Q: What does PBEsol on HSE06 geometries give for a defect pair of Mn on the Ga site and a Ga-site vacancy in alpha-GaN (charge -2, spin 3/2, about Cs symmetry, nucleus: Ga with 4 N at 1.92 to 1.96 Å, 3.17 Å from the atom with the most spin, mean of 2 alike) (remark: may be spin-contaminated; the isotropic part lacks core polarization)?
A: The isotropic ⁶⁹Ga hyperfine coupling a is 53.5 MHz and the axial ⁶⁹Ga hyperfine coupling b (A∥ = a + 2b) is 3.08 MHz.

Q: What does HSE06 give for a defect pair of In on the Ga site and S on the O site in monoclinic Ga2O3 (charge +1, spin 1/2, on the O site with 3 Ga at a mean 1.91 Å and the Ga site with 6 O at a mean 2.00 Å, about C1 symmetry, nucleus: Ga with 5 O at 1.93 to 2.08 Å and 1 S at 2.34 Å, 2.34 Å from the atom with the most spin) (remark: this charge is never the stable one; the isotropic part lacks core polarization)?
A: The isotropic ⁶⁹Ga hyperfine coupling a is -28.3 MHz and the axial ⁶⁹Ga hyperfine coupling b (A∥ = a + 2b) is 0.43 MHz.